compound, method, electron barrier from the first layer into the second [eV], hole barrier from the first layer into the second [eV], computed first layer's gap [eV], computed second layer's gap [eV]
"interface of In0.125Ga0.875As0.125Sb0.875 with In0.1875Al0.8125As0.3125Sb0.6875, strained to InAs (001)", HSE06 with spin–orbit coupling, 0.565, 0.482, 0.422, 1.470
"interface of Al0.625Ga0.375As0.0625Sb0.9375 with indium arsenide, strained to InAs (001)", HSE06 with spin–orbit coupling, -1.353, 0.331, 1.321, 0.300